Simulation summary

ZrSiO4 (I41/amd), P on Si's site next to a vacancy of Zr, in its lowest form at each charge by HSE06 (remark: not checked against measurements) => lowest principal elastic dipole moment at charge -1 and EF = Ev (positive sign: defect expands the lattice) -2.7 eV, intermediate principal value of the elastic dipole tensor (positive = expansive) for charge state -1, Fermi level at the VBM 7.7 eV, most positive principal value of the elastic dipole tensor for charge state -1, Fermi level pinned at the VBM (positive for an expansive defect) 13.7 eV
C-type scandium oxide, K_{i}, in the energetically most favorable arrangement on its migration route by PBEsol (remark: a rival form or path lies close; not checked against measurements) => lowest principal elastic dipole moment at charge +1 and EF = Ev (positive sign: defect expands the lattice) 18.0 eV, intermediate principal value of the elastic dipole tensor (positive = expansive) for charge state +1, Fermi level at the VBM 18.0 eV, most positive principal value of the elastic dipole tensor for charge state +1, Fermi level pinned at the VBM (positive for an expansive defect) 18.3 eV
rhombohedral lanthanum aluminate (No. 167), Si_{Al}–H_{i} complex, most stable geometry for each charge state by r2SCAN (remark: rough, as the host's stress is far from linear; not checked against measurements) => minimum principal component of the elastic dipole tensor for q = 0 (positive = expansive) -6.9 eV, P2 (q = 0), elastic dipole tensor eigenvalue with P1 ≤ P2 ≤ P3 (positive for expansion) 1.5 eV, highest principal component of the elastic dipole tensor, P_max (charge state 0, positive for expansion of the host) 18.2 eV
m-hafnium oxide, Lu_{Hf}–Nb_{Hf} complex, most stable geometry for each charge state by HSEsol (remark: not checked against measurements) => minimum principal component of the elastic dipole tensor for q = 0 (positive = expansive) -0.8 eV, P2 (q = 0), elastic dipole tensor eigenvalue with P1 ≤ P2 ≤ P3 (positive for expansion) 1.2 eV, highest principal component of the elastic dipole tensor, P_max (charge state 0, positive for expansion of the host) 3.5 eV
zincblende gallium arsenide (No. 216), Te_{As}–V_{Ga} complex, most stable geometry for each charge state by r2SCAN => lowest principal elastic dipole moment at charge -2 and EF = Ev (positive sign: defect expands the lattice) -3.4 eV, intermediate principal value of the elastic dipole tensor (positive = expansive) for charge state -2, Fermi level at the VBM -1.6 eV, most positive principal value of the elastic dipole tensor for charge state -2, Fermi level pinned at the VBM (positive for an expansive defect) -1.6 eV
4H-silicon carbide (No. 186), Al_{Si}–Mg_{Si} complex, most stable geometry for each charge state by HSE06 (remark: the spin is unsure; not checked against measurements) => lowest principal elastic dipole moment at charge -1 and EF = Ev (positive sign: defect expands the lattice) 13.0 eV, intermediate principal value of the elastic dipole tensor (positive = expansive) for charge state -1, Fermi level at the VBM 16.7 eV, most positive principal value of the elastic dipole tensor for charge state -1, Fermi level pinned at the VBM (positive for an expansive defect) 19.4 eV
cubic yttrium oxide (No. 206), Ti_{i}, in the energetically most favorable arrangement on its migration route by r2SCAN (remark: the supercell may bias an open shell's anisotropy; not checked against measurements) => lowest principal elastic dipole moment at charge +2 and EF = Ev (positive sign: defect expands the lattice) 6.6 eV, intermediate principal value of the elastic dipole tensor (positive = expansive) for charge state +2, Fermi level at the VBM 6.6 eV, most positive principal value of the elastic dipole tensor for charge state +2, Fermi level pinned at the VBM (positive for an expansive defect) 12.3 eV
monoclinic zirconia (No. 14), F_{O}–Mg_{Zr} complex, most stable geometry for each charge state by HSE06 (remark: not checked against measurements) => lowest principal elastic dipole moment at charge -1 and EF = Ev (positive sign: defect expands the lattice) -4.0 eV, intermediate principal value of the elastic dipole tensor (positive = expansive) for charge state -1, Fermi level at the VBM -1.2 eV, most positive principal value of the elastic dipole tensor for charge state -1, Fermi level pinned at the VBM (positive for an expansive defect) 2.9 eV
hafnon (hafnium silicate), La_{Hf}–P_{Si} complex, most stable geometry for each charge state by HSE06 (remark: not checked against measurements) => minimum principal component of the elastic dipole tensor for q = 0 (positive = expansive) 19.2 eV, P2 (q = 0), elastic dipole tensor eigenvalue with P1 ≤ P2 ≤ P3 (positive for expansion) 23.8 eV, highest principal component of the elastic dipole tensor, P_max (charge state 0, positive for expansion of the host) 24.2 eV
sapphire (alumina), Zr_{Al}–H_{i} complex, most stable geometry for each charge state by DD-r2SCAN (remark: the pair may not be bound; not checked against measurements) => lowest principal elastic dipole moment at charge +2 and EF = Ev (positive sign: defect expands the lattice) 15.0 eV, intermediate principal value of the elastic dipole tensor (positive = expansive) for charge state +2, Fermi level at the VBM 23.4 eV, most positive principal value of the elastic dipole tensor for charge state +2, Fermi level pinned at the VBM (positive for an expansive defect) 44.7 eV
Cu2O (Pn-3m), Zn on Cu's site next to a vacancy of O, in its lowest form at each charge by DD-r2SCAN (remark: the supercell may bias an open shell's anisotropy; not checked against measurements) => minimum principal component of the elastic dipole tensor for q = 0 (positive = expansive) -12.3 eV, P2 (q = 0), elastic dipole tensor eigenvalue with P1 ≤ P2 ≤ P3 (positive for expansion) -11.9 eV, highest principal component of the elastic dipole tensor, P_max (charge state 0, positive for expansion of the host) -11.4 eV
CuAu-type InGaAs2, He_{i}, alloy with ordered site occupancies, in the most stable geometry found along its diffusion pathway by r2SCAN (remark: a rival form or path lies close; not checked against measurements) => minimum principal component of the elastic dipole tensor for q = 0 (positive = expansive) 1.4 eV, P2 (q = 0), elastic dipole tensor eigenvalue with P1 ≤ P2 ≤ P3 (positive for expansion) 1.7 eV, highest principal component of the elastic dipole tensor, P_max (charge state 0, positive for expansion of the host) 2.0 eV
cubic indium oxide, Zn_{In}–Zn_{In} complex, most stable geometry for each charge state by DD-r2SCAN (remark: not checked against measurements) => minimum principal component of the elastic dipole tensor for q = 0 (positive = expansive) -13.1 eV, P2 (q = 0), elastic dipole tensor eigenvalue with P1 ≤ P2 ≤ P3 (positive for expansion) -7.0 eV, highest principal component of the elastic dipole tensor, P_max (charge state 0, positive for expansion of the host) -2.4 eV
rutile SnO2 (P42/mnm), N on O's site next to Nb on Sn's site, in its lowest form at each charge by r2SCAN (remark: the pair may not be bound; the supercell may bias an open shell's anisotropy; not checked against measurements) => lowest principal elastic dipole moment at charge +1 and EF = Ev (positive sign: defect expands the lattice) -0.8 eV, intermediate principal value of the elastic dipole tensor (positive = expansive) for charge state +1, Fermi level at the VBM 1.5 eV, most positive principal value of the elastic dipole tensor for charge state +1, Fermi level pinned at the VBM (positive for an expansive defect) 2.3 eV
diamond-cubic germanium (No. 227), Bi_{Ge}–C_{Ge} complex, most stable geometry for each charge state by r2SCAN => minimum principal component of the elastic dipole tensor for q = 0 (positive = expansive) -5.8 eV, P2 (q = 0), elastic dipole tensor eigenvalue with P1 ≤ P2 ≤ P3 (positive for expansion) -5.8 eV, highest principal component of the elastic dipole tensor, P_max (charge state 0, positive for expansion of the host) 4.1 eV
disilicon dinitride oxide (Si2N2O) (No. 36), Ca_{i}, in the energetically most favorable arrangement on its migration route by PBEsol (remark: not checked against measurements) => lowest principal elastic dipole moment at charge +2 and EF = Ev (positive sign: defect expands the lattice) -4.5 eV, intermediate principal value of the elastic dipole tensor (positive = expansive) for charge state +2, Fermi level at the VBM -2.4 eV, most positive principal value of the elastic dipole tensor for charge state +2, Fermi level pinned at the VBM (positive for an expansive defect) 3.2 eV
zincblende zinc selenide (No. 216), As_{Se}, most stable geometry for each charge state by HSE06 (remark: not checked against measurements) => minimum principal component of the elastic dipole tensor for q = 0 (positive = expansive) -1.7 eV, P2 (q = 0), elastic dipole tensor eigenvalue with P1 ≤ P2 ≤ P3 (positive for expansion) 2.2 eV, highest principal component of the elastic dipole tensor, P_max (charge state 0, positive for expansion of the host) 2.2 eV
θ-tantalum nitride, Co_{Ta}–V_{Ta} complex, in the energetically most favorable arrangement on its migration route by r2SCAN (remark: a rival form or path lies close; not checked against measurements) => lowest principal value of the force dipole tensor (positive when it dilates the crystal) -32.9 eV, intermediate principal elastic dipole component (sign convention: positive = expansive) -8.6 eV, elastic dipole tensor, max. principal value (> 0 for expansion) -5.3 eV
wurtzite gallium nitride, Be_{Ga}–P_{N} complex, most stable geometry for each charge state by DD-r2SCAN (remark: not checked against measurements) => minimum principal component of the elastic dipole tensor for q = 0 (positive = expansive) 6.4 eV, P2 (q = 0), elastic dipole tensor eigenvalue with P1 ≤ P2 ≤ P3 (positive for expansion) 8.3 eV, highest principal component of the elastic dipole tensor, P_max (charge state 0, positive for expansion of the host) 9.6 eV
BN (F-43m), Mg on B's site, in its lowest form at each charge by HSEsol (remark: not checked against measurements) => lowest principal elastic dipole moment at charge +1 and EF = Ev (positive sign: defect expands the lattice) 23.1 eV, intermediate principal value of the elastic dipole tensor (positive = expansive) for charge state +1, Fermi level at the VBM 24.0 eV, most positive principal value of the elastic dipole tensor for charge state +1, Fermi level pinned at the VBM (positive for an expansive defect) 28.4 eV
HfZrO4 (Pc), N on O's site next to W on Hf's site, an ordered alloy, in its lowest form at each charge by HSE06 (remark: the supercell may bias an open shell's anisotropy; not checked against measurements) => minimum principal component of the elastic dipole tensor for q = 0 (positive = expansive) -2.1 eV, P2 (q = 0), elastic dipole tensor eigenvalue with P1 ≤ P2 ≤ P3 (positive for expansion) 1.2 eV, highest principal component of the elastic dipole tensor, P_max (charge state 0, positive for expansion of the host) 7.3 eV
low quartz (silica), Hf_{Si}–P_{Si} complex, most stable geometry for each charge state by r2SCAN (remark: not checked against measurements) => lowest principal elastic dipole moment at charge +1 and EF = Ev (positive sign: defect expands the lattice) -3.4 eV, intermediate principal value of the elastic dipole tensor (positive = expansive) for charge state +1, Fermi level at the VBM 3.6 eV, most positive principal value of the elastic dipole tensor for charge state +1, Fermi level pinned at the VBM (positive for an expansive defect) 8.8 eV
rutile GeO2 (P42/mnm), Al on Ge's site next to Al on Ge's site, in its lowest form at each charge by DD-r2SCAN (remark: the pair may not be bound; not checked against measurements) => lowest principal elastic dipole moment at charge -2 and EF = Ev (positive sign: defect expands the lattice) -0.4 eV, intermediate principal value of the elastic dipole tensor (positive = expansive) for charge state -2, Fermi level at the VBM 1.8 eV, most positive principal value of the elastic dipole tensor for charge state -2, Fermi level pinned at the VBM (positive for an expansive defect) 2.0 eV
c-silicon, Pt_{Si}–F_{i} complex, most stable geometry for each charge state by DD-r2SCAN => lowest principal elastic dipole moment at charge +1 and EF = Ev (positive sign: defect expands the lattice) -1.3 eV, intermediate principal value of the elastic dipole tensor (positive = expansive) for charge state +1, Fermi level at the VBM -1.3 eV, most positive principal value of the elastic dipole tensor for charge state +1, Fermi level pinned at the VBM (positive for an expansive defect) 15.5 eV
zincblende gallium phosphide (No. 216), Te_{P}–V_{Ga} complex, most stable geometry for each charge state by r2SCAN (remark: the spin is unsure; not checked against measurements) => minimum principal component of the elastic dipole tensor for q = 0 (positive = expansive) 0.4 eV, P2 (q = 0), elastic dipole tensor eigenvalue with P1 ≤ P2 ≤ P3 (positive for expansion) 0.4 eV, highest principal component of the elastic dipole tensor, P_max (charge state 0, positive for expansion of the host) 3.4 eV
beta-silicon nitride (No. 176), Ti_{Si}–H_{i} complex, most stable geometry for each charge state by r2SCAN (remark: not checked against measurements) => lowest principal elastic dipole moment at charge +1 and EF = Ev (positive sign: defect expands the lattice) 11.4 eV, intermediate principal value of the elastic dipole tensor (positive = expansive) for charge state +1, Fermi level at the VBM 14.7 eV, most positive principal value of the elastic dipole tensor for charge state +1, Fermi level pinned at the VBM (positive for an expansive defect) 16.5 eV
wurtzite zinc oxide (No. 186), Au_{i}, in the energetically most favorable arrangement on its migration route by PBEsol (remark: a rival form or path lies close; not checked against measurements) => lowest principal elastic dipole moment at charge +1 and EF = Ev (positive sign: defect expands the lattice) 18.2 eV, intermediate principal value of the elastic dipole tensor (positive = expansive) for charge state +1, Fermi level at the VBM 18.3 eV, most positive principal value of the elastic dipole tensor for charge state +1, Fermi level pinned at the VBM (positive for an expansive defect) 23.4 eV
zinc-blende AlAs (F-43m), Ga on Al's site next to a vacancy of Al, in the lowest form on its migration path by PBEsol (remark: a rival form or path lies close; not checked against measurements) => lowest principal elastic dipole moment at charge -3 and EF = Ev (positive sign: defect expands the lattice) -6.9 eV, intermediate principal value of the elastic dipole tensor (positive = expansive) for charge state -3, Fermi level at the VBM -6.6 eV, most positive principal value of the elastic dipole tensor for charge state -3, Fermi level pinned at the VBM (positive for an expansive defect) -6.5 eV
zincblende indium phosphide, Fe_{In}–V_{In} complex, in the energetically most favorable arrangement on its migration route by PBEsol (remark: a rival form or path lies close; the same calculation in r2SCAN missed its lab check) => lowest principal elastic dipole moment at charge -3 and EF = Ev (positive sign: defect expands the lattice) -16.7 eV, intermediate principal value of the elastic dipole tensor (positive = expansive) for charge state -3, Fermi level at the VBM -16.1 eV, most positive principal value of the elastic dipole tensor for charge state -3, Fermi level pinned at the VBM (positive for an expansive defect) -15.7 eV
wurtzite aluminum nitride (No. 186), Ca_{Al}–H_{i} complex, most stable geometry for each charge state by r2SCAN (remark: the pair may not be bound; not checked against measurements) => lowest principal elastic dipole moment at charge -2 and EF = Ev (positive sign: defect expands the lattice) 7.6 eV, intermediate principal value of the elastic dipole tensor (positive = expansive) for charge state -2, Fermi level at the VBM 29.0 eV, most positive principal value of the elastic dipole tensor for charge state -2, Fermi level pinned at the VBM (positive for an expansive defect) 30.5 eV
hexagonal lanthanum oxide, Si_{La}–Sr_{La} complex, most stable geometry for each charge state by DD-r2SCAN (remark: not checked against measurements) => minimum principal component of the elastic dipole tensor for q = 0 (positive = expansive) -12.3 eV, P2 (q = 0), elastic dipole tensor eigenvalue with P1 ≤ P2 ≤ P3 (positive for expansion) -10.9 eV, highest principal component of the elastic dipole tensor, P_max (charge state 0, positive for expansion of the host) 2.7 eV
magnesium oxide (MgO) (No. 225), Li_{Mg}–N_{O} complex, most stable geometry for each charge state by DD-r2SCAN (remark: the supercell may bias an open shell's anisotropy; not checked against measurements) => lowest principal elastic dipole moment at charge +3 and EF = Ev (positive sign: defect expands the lattice) 9.9 eV, intermediate principal value of the elastic dipole tensor (positive = expansive) for charge state +3, Fermi level at the VBM 13.3 eV, most positive principal value of the elastic dipole tensor for charge state +3, Fermi level pinned at the VBM (positive for an expansive defect) 25.7 eV